Formula, Symmetry, Case, Functional, Remark, γ_surf [J/m2]
(11-20) 2H-CuYO2 surface, -, film 5.3 angstroms in thickness, DFT-LDA, doubtful: it includes the strain energy of another functional's geometry, 1.27
(100) Ga4InPAs4 surface, Imm2, film 8.1 angstroms in thickness, MACE-MPA-0 (machine-learned potential), -, 0.53
SrMg2Y, P4/mmm, "(110) surface, 8.4 Å film", HSE06 hybrid DFT, doubtful: it includes the strain energy of another functional's geometry, 0.72
(100) NiCoCaGe2 surface, I-4m2, film 4.0 angstroms in thickness, PET-OMat-S (machine-learned potential), -, 1.13
(100) UAs2 surface, P4/nmm, film 9.8 angstroms in thickness, BEEF-vdW, doubtful: it includes the strain energy of another functional's geometry, 1.29
(110) Pt3Ru surface, P4/mmm, film 3.9 angstroms in thickness, PET-MAD-S 1.6 (machine-learned potential), -, 2.23
ScFeAl2, P4/mmm, "(110) surface, 6.2 Å film", DFT (PBEsol), -, 1.74
W2IrPt, P4/mmm, "(110) surface, 7.7 Å film", HSE06 hybrid DFT, doubtful: it includes the strain energy of another functional's geometry, 3.33
Ti3MoNi2, P4/mmm, "(110) surface, 4.4 Å film", r2SCAN+rVV10, doubtful: it includes the strain energy of another functional's geometry, 2.30
(010) HfGeSi2O8 surface, Cmm2, film 9.5 angstroms in thickness, SevenNet-0 (machine-learned potential), -, 0.93
Fe2Co2Ni, R3m, "(11-20) surface, 7.4 Å film", r2SCAN meta-GGA, -, 2.39
HfTaNb, I4mm, "(100) surface, 6.7 Å film", PET-MAD-S 1.6 (machine-learned potential), -, 2.36
(110) CuAuPt4 surface, P4/mmm, film 5.9 angstroms in thickness, PET-OMat-S (machine-learned potential), -, 1.70
(010) Zn3Be2SSe4 surface, Cm, film 7.6 angstroms in thickness, PET-MAD-S 1.6+D3(BJ) (machine-learned potential), -, 0.59
(110) Ag3Br2Cl2 surface, P-1, film 9.2 angstroms in thickness, MACE-MPA-0 (machine-learned potential), -, 0.09
(110) NiCrN2 surface, I-42d, film 6.1 angstroms in thickness, DFT-LDA, doubtful: it includes the strain energy of another functional's geometry, 1.90
(001) SnTa surface, P213, film 5.4 angstroms in thickness, HSE03, doubtful: it includes the strain energy of another functional's geometry, 1.36
(101) Cu2P surface, P4/nmm, film 12.2 angstroms in thickness, mBEEF, doubtful: it includes the strain energy of another functional's geometry, 0.38
(101) Ga2TiZr2 surface, P4/mbm, film 8.3 angstroms in thickness, PET-OMat-S (machine-learned potential), -, 1.83
Pt3Al2, P63/mmc, "(0001) surface, 6.5 Å film", r2SCAN+SOC, doubtful: it includes the strain energy of another functional's geometry, 1.11
(001) SrPo surface, Fm-3m, film 16.9 angstroms in thickness, r2SCAN meta-GGA, -, 0.31
(001) W2TaZrC4 surface, P21/m, film 9.0 angstroms in thickness, r2SCAN meta-GGA, -, 1.48
(100) Au3Pd2Ca2 surface, C2/m, film 13.4 angstroms in thickness, r2SCAN meta-GGA, -, 0.93
(100) Tl2PdBr2Cl4 surface, I4/mmm, film 13.9 angstroms in thickness, r2SCAN meta-GGA, -, 0.12
(100) ordered InAs0.6Sb0.4 surface, C2/m, film 9.3 angstroms in thickness, r2SCAN meta-GGA, doubtful: it includes the strain energy of another functional's geometry, 0.48
Sc4IrCo2, R-3m, "(10-11) surface, 11.2 Å film", optPBE-vdW, doubtful: it includes the strain energy of another functional's geometry, 1.65
(010) AuScBaS3 surface, P21/m, film 3.9 angstroms in thickness, MACE-MPA-0 (machine-learned potential), -, 0.32
(110) Ni3V2 surface, Cmcm, film 8.3 angstroms in thickness, DFT-LDA, doubtful: it includes the strain energy of another functional's geometry, 3.16
(010) YHOSe surface, P21/m, film 11.8 angstroms in thickness, SevenNet-0 (machine-learned potential), -, 0.56
(100) Bi2Pd4Ca surface, P42/mnm, film 8.0 angstroms in thickness, DFT (PBEsol), -, 0.85
(001) cotunnite PbCl2 surface, -, film 19.9 angstroms in thickness, HSE06 hybrid DFT, -, 0.26
BaAl2Si2, I4/mmm, "(101) surface, 12.0 Å film", r2SCAN meta-GGA, doubtful: it includes the strain energy of another functional's geometry, 0.76